Computed values

Calculations on Ba2SBr2 in R-3m with DFT-HSE06 yield a calculated min. direct gap of 4.510 eV.
Calculations on ScOI in C2/m with HSE06+D3(BJ) yield a calculated min. direct gap of 3.322 eV and a hole conductivity effective mass (directional harmonic mean) of 0.677 mₑ.